{"compound": "ScFe4B4", "space_group": "P42/n", "method": "r2SCAN", "calculated VBM–CBM gap [eV]": 0.00}
{"compound": "monoclinic Cs2RbKI4", "space_group": "No. 10", "method": "r2SCAN+rVV10", "calculated VBM–CBM gap [eV]": 4.41}
{"compound": "trigonal YBiIrO6", "space_group": "No. 163", "method": "HSE06", "calculated VBM–CBM gap [eV]": 0.86}
{"compound": "monoclinic Ca2MgPuO6", "space_group": "No. 14", "method": "HSE06", "calculated VBM–CBM gap [eV]": 2.52}
{"compound": "monoclinic Sr5C4S", "space_group": "No. 8", "method": "HSE06", "calculated VBM–CBM gap [eV]": 0.00}
{"compound": "monoclinic Na2CuPt2O6", "space_group": "No. 12", "method": "HSE06", "calculated VBM–CBM gap [eV]": 3.43}
{"compound": "orthorhombic BaPb3S4", "space_group": "No. 65", "method": "HSE06", "calculated VBM–CBM gap [eV]": 1.36}
{"compound": "Cs6H2Br3Cl", "space_group": "C2/m", "method": "HSE06", "calculated VBM–CBM gap [eV]": 4.36}
{"compound": "orthorhombic Cs2BeVS4", "space_group": "No. 70", "method": "r2SCAN+rVV10", "calculated VBM–CBM gap [eV]": 0.00}
{"compound": "monoclinic Sr6Lu2Al4O15", "space_group": "No. 5", "method": "HSE06", "calculated VBM–CBM gap [eV]": 5.71}
{"compound": "Ca2LaAgF8", "space_group": "I4/mmm", "method": "HSE06", "calculated VBM–CBM gap [eV]": 5.55}
{"compound": "Cs3Na2I3Br2", "space_group": "I4/mmm", "method": "HSE06", "calculated VBM–CBM gap [eV]": 4.65}
{"compound": "trigonal Li2BaMg(PO4)2", "space_group": "No. 147", "method": "GW (G0W0@r2SCAN)", "calculated VBM–CBM gap [eV]": 9.38}
{"compound": "tetragonal Y2TaPd9", "space_group": "No. 123", "method": "r2SCAN", "calculated VBM–CBM gap [eV]": 0.00}
{"compound": "orthorhombic BaCa2PtO5", "space_group": "No. 71", "method": "r2SCAN", "calculated VBM–CBM gap [eV]": 0.31}
{"compound": "monoclinic CsNiPaSe3", "space_group": "No. 11", "method": "HSE06", "calculated VBM–CBM gap [eV]": 1.16}
{"compound": "ErHBrCl", "space_group": "P-3m1", "method": "HSE06", "remark": "4f levels left out", "calculated VBM–CBM gap [eV]": 5.02}
{"compound": "monoclinic Na2CePrSe4", "space_group": "No. 10", "method": "r2SCAN+rVV10", "remark": "4f levels left out", "calculated VBM–CBM gap [eV]": 0.83}
{"compound": "monoclinic Na2PbO3", "space_group": "No. 12", "method": "HSE06", "calculated VBM–CBM gap [eV]": 2.58}
{"compound": "rhombohedral Ca3Cd(CO3)4", "space_group": "No. 155", "method": "HSE06", "calculated VBM–CBM gap [eV]": 5.27}
{"compound": "Sr2NiPd3Sb4", "space_group": "P-4m2", "method": "r2SCAN", "calculated VBM–CBM gap [eV]": 0.00}
{"compound": "Np3O8", "space_group": "Cmmm", "method": "r2SCAN+U", "calculated VBM–CBM gap [eV]": 1.44}
{"compound": "monoclinic Tl2Sr3I8", "space_group": "No. 12", "method": "r2SCAN+rVV10", "calculated VBM–CBM gap [eV]": 3.97}
{"compound": "monoclinic NaScAs2O7", "space_group": "No. 5", "method": "HSE06", "calculated VBM–CBM gap [eV]": 5.86}